DFT results

Within r2SCAN meta-GGA, an O atom (bonded to 1 In, 1 Ga and 1 Zn; 2.67 Å from the defect) at interstitial H (charge -1; as H on metal; nearest metals Zn at 1.6 Å, Zn at 1.7 Å, In at 3.3 Å, Zn at 3.4 Å and Zn at 3.4 Å) in low-density a-InGaZnO4 model with ρ = 5.24 g·cm⁻³ (remark: such values missed their lab check; a learned potential made the glass; usually not the lowest form at this charge) is found to have a NQCC C_Q for ¹⁷O of 4.78 MHz and an electric field gradient asymmetry parameter of 0.03.